Simulation summary

one-shot HSE06 on r²SCAN+rVV10 orbitals and geometries gives a freestanding (111)-oriented monoclinic HfO2 (P21/c) thin film with a thickness of 6 cation layers (bare slab, 2 Y_Hf + 1 V_O per 49 Å² cell, Y in the 2nd cation layer) (remark: the same calculation in r2SCAN+rVV10 missed its lab check) a dopant segregation energy E_seg referenced to the film's middle layers (negative when segregation is favoured) of -0.602 eV per Y.